DFT results

We ran DFT-LDA on a substitutional selenium impurity at the phosphorus site (Se_P) in rhombohedral Zr5P2S4 (space group R-3m) (1 in 6) and found that its density of states within about 0.4 eV of the Fermi level is 0.368 states/eV per atom.

We ran DFT (PBEsol) on the (110) surface of RhAuCu2 (space group P4/mmm) (5.8 Å film) and found that its surface energy is 1.8 J/m².